Computed values

NbSiSe in P4/nmm, tetragonal, As_Si defect, substitution level 1/8 by HISS -> density of states within about 0.4 eV of the Fermi level 0.311 states/eV per atom
Ag₃Au₅Sn in Imm2, orthorhombic by r2SCAN+SOC -> density of states within about 0.4 eV of the Fermi level 0.273 states/eV per atom, energy of mixing from Ag8Sn and Au8Sn in the I4/mmm structure -56.61 meV/atom
Sr₄Ir₄Ga₂SiGe in I4mm, tetragonal by PBEsol -> volume 22.6 Å³/atom
AuSnSb2 in Cmmm by PET-OMat-S (machine-learned potential) (remark: without LO-TO splitting) -> highest zone-center phonon frequency 131 cm-1